When Gd6MoO12 (R-3) is calculated with r2SCAN meta-GGA, the average QTAIM charge of Gd is 2.15 e, the average QTAIM charge of Mo is 2.89 e and the average QTAIM charge of O is -1.32 e.